{"compound": "CaAg2Ga", "space_group": "R-3m", "system": "(10-10) facet, 7.8-Å-thick slab", "method": "DFT (r2SCAN)", "density of states N(E) averaged over approximately E_F ± 0.2 eV [states/eV per atom]": 0.544}
{"compound": "Ca4BiTe2I", "space_group": "I4/mmm", "system": "(100) surface, 6.3 Å film", "method": "DFT (PBEsol)", "electron affinity [eV]": 3.0}